Calculated properties

β-Ga<sub>2</sub>O<sub>3</sub> (C2/m) with substitutional Sn_Ga at a concentration of 1.6×10²¹ cm⁻³ (4.17% of Ga sites), ordered array of neutral impurities, 6 nearest-neighbor O, pure host's r2SCAN lattice, local symmetry C<sub>s</sub>, spin-orbit coupling neglected
functional: HSE06 on r2SCAN geometries
remark: this method missed its lab check
absorption-edge blueshift of the pristine host in the rigid-band approximation (RBA) at equivalent electron doping: 1.395 eV
optical effective mass m*<sub>opt</sub> from rigidly filling the undoped host's conduction band with as many electrons: 0.466 m_e
unscreened plasma energy of the undoped host in the rigid-band approximation at the same electron concentration: 2.17 eV

single gas-phase pair of neutral Mn and W atoms, lowest-energy electronic state found
functional: scalar-relativistic r2SCAN
energy difference ΔE between the second-lowest and lowest electronic configurations found at a separation of 1.4 Å: 0.37 eV
energy difference ΔE between the second-lowest and lowest electronic configurations found at a separation of 1.5 Å: 0.25 eV
energy difference ΔE between the second-lowest and lowest electronic configurations found at a separation of 1.6 Å: 0.19 eV
energy difference ΔE between the second-lowest and lowest electronic configurations found at a separation of 1.8 Å: 0.46 eV
energy difference ΔE between the second-lowest and lowest electronic configurations found at a separation of 2 Å: 0.45 eV

the gas-phase dissociative ionization e⁻ + ZrF(NMe2) → ZrF⁺ + NMe2 + 2 e⁻
functional: r2SCAN-D4//ωB97X-D3(BJ)
remark: not checked against measurements; a ground state's spin is unsure
thermochemical reaction threshold ΔE(0 K): 10.49 eV

zinc-blende AlAs [F-43m], Sn on Al's site, charge +1, no free-carrier scattering, 1e20 defects/cm³
functional: PBEsol (partly with r2SCAN force constants) + T-matrix and Boltzmann transport
remark: the same calculation in r2SCAN missed its lab check on dopants that give free carriers; the defect's scattering is probably a little low
lattice thermal conductivity at 300 K with defect scattering from force-constant changes only: 61.7 W/(m K)

Rh–acac bond cleavage on Rh(211) (Rh(acac)(CO)<sub>2</sub>* → Rh(CO)<sub>2</sub>* + acac*), acac: acetylacetonate
functional: harmonic transition-state theory on r2SCAN+rVV10//rev-vdW-DF2
remark: the same calculation in rev-vdW-DF2 missed its lab check on barriers; the slab's lower magnetic state isn't used
log10(k<sub>f</sub>/s⁻¹) at 200 °C: 9.0
log10(k<sub>f</sub>/s⁻¹) at 300 °C: 9.6
log10(k<sub>f</sub>/s⁻¹) at 400 °C: 10.0
log10 of the reverse rate constant in s⁻¹ at 300 °C, per site at unit coverages: 6.8
log10 of the reactive sticking probability at 300 °C: 0.0

Ru(cyclo[C(CHCH3)CHCHCHCH]) adsorbed on Ru/Si-terminated CsCl-type RuSi(110)
functional: rev-vdW-DF2
shortest interfacial Ru–Si bond, adsorbate Ru to surface Si: 2.41 Å
shortest adsorbate-surface Ru-Ru bond length: 2.43 Å
shortest interfacial C–Ru bond, adsorbate C to surface Ru: 2.35 Å
longest C-C bond length in the adsorbate: 1.52 Å
longest Ru-C bond length in the adsorbate: 2.25 Å

gas-phase ligand-exchange reaction ZrCl<sub>4</sub> + AlH(CH<sub>3</sub>)<sub>2</sub> → ZrHCl<sub>3</sub> + Al(CH<sub>3</sub>)<sub>2</sub>Cl
functional: collision-limit rate theory on CCSD(T)//ωB97X-D3(BJ)
remark: not checked against measurements; no saddle was found, and the real rate may be far lower
upper-bound log₁₀[k<sub>∞</sub>(100 °C)/(cm³ molec⁻¹ s⁻¹)]: -12.8
upper-bound log₁₀[k<sub>∞</sub>(200 °C)/(cm³ molec⁻¹ s⁻¹)]: -11.9
upper-bound log₁₀[k<sub>∞</sub>(300 °C)/(cm³ molec⁻¹ s⁻¹)]: -11.3
upper-bound log₁₀[k<sub>∞</sub>(400 °C)/(cm³ molec⁻¹ s⁻¹)]: -10.9

anatase (TiO<sub>2</sub>), Sb<sub>Ti</sub>
functional: DD-RSH-CAM
remark: a charge may not be stable; a further charge may be stable; this method missed its lab check
upper limit of the stable charge-state range: 1 e
lowest thermodynamically stable charge state: -1 e

the reaction cyclo[C(CHC)CHCHCHCHCH]* → cyclo[C(CHC)CHCCHCHCH]* + H* on Ru(0001)
functional: r2SCAN+rVV10//rev-vdW-DF2
remark: not checked against measurements
ΔE<sub>rxn</sub> (species adsorbed separately): 0.29 eV

near-interface C dangling bond with three Si neighbours in SiO<sub>2</sub> on the polar 4H-SiC surfaces, 0.8 Å into the 4H-SiC from interface 2, the C face, (000-1), of 4H-SiC against SiO2, total charge 0, reaction: C-H + H2O → C-OH + H2
functional: r2SCAN+rVV10 + transition-state theory with a kT/h prefactor
remark: one path at one site in one model; not checked against measurements
zero-point-corrected log10 of the reverse reaction rate in s⁻¹ at 125 °C: -34.6
zero-point-corrected log10 of the reverse reaction rate in s⁻¹ at 400 °C: -15.0

amorphous InGaZnO4 (cooled at 270 K/ps), Ga atom (neighbours O at 1.79, 1.86, 1.86 and 1.89 Å; nearest metal Zn at 3.11 Å), defect-free, quenched sample 2
functional: HSE06 ΔSCF on r2SCAN geometries
remark: not checked against measurements; a learned potential made the glass
ΔBE(Ga 2p) relative to the Ga mean in the defect-free film: 0.24 eV

gas-phase reaction CrO2Et2 → CrO2Et + Et
functional: a collision-limit estimate on PBE0-D3(BJ)
remark: not checked against measurements
maximum possible log10 k∞ at 200 °C, k∞ in s⁻¹: 1.0
maximum possible log10 k∞ at 300 °C, k∞ in s⁻¹: 4.3
maximum possible log10 k∞ at 400 °C, k∞ in s⁻¹: 6.7

gas-phase dissociation hfac⁺ (rearranged) → CF3C(O)CHCO⁺ + CF3, parent molecule: the neutral radical of the hexafluoroacetylacetonato ligand
functional: ωB97M-V//ωB97X-D3(BJ)
remark: not checked against measurements; the ion is at best metastable
reaction energy for dissociation at 0 K: 1.24 eV

SiHCl<sub>3</sub> on unpassivated C54-TiSi<sub>2</sub>(001), coverage 0.64 per nm², reacted: split into SiHCl2 (on Si and Ti) and Cl (on Ti), 1 Si-Cl bond opened
functional: optB88-vdW
remark: not checked against measurements; the thin slab distorts; the surface is metastable, as it has a lower form; other products may be lower
adsorption energy with surface reaction, referenced to the gas-phase molecule (exothermic negative): -2.67 eV

orthorhombic YIrSi [Pnma], geometry optimized at the r²SCAN level, axis convention b < a < c
functional: LAK + Boltzmann transport with a constant mean free path
remark: the same calculation in r2SCAN missed its lab check; the mean Hall coefficient's sign depends on the scattering that is assumed
ordinary R<sub>H</sub> (B ∥ a, B → 0, 295 K): 2.91 ×10⁻¹⁰ m³/C
ordinary low-field Hall coefficient R<sub>H</sub> for B ∥ b at 295 K (negative for electrons): 0.903 ×10⁻¹⁰ m³/C
R<sub>H</sub> (ordinary, B → 0, B ∥ c, T = 295 K, negative if electron-like): -8.05 ×10⁻¹⁰ m³/C
directional mean of the ordinary Hall coefficient for ω<sub>cτ</sub> ≪ 1 at 295 K (R<sub>H</sub> < 0 for electrons): -1.41 ×10⁻¹⁰ m³/C

dissociative electron attachment to gas-phase HfHF<sub>3</sub> yielding F⁻ and HfHF<sub>2</sub>
functional: B2GP-PLYP-D3(BJ)//ωB97X-D3(BJ)
remark: not checked against measurements
thermochemical reaction threshold ΔE(0 K): 3.77 eV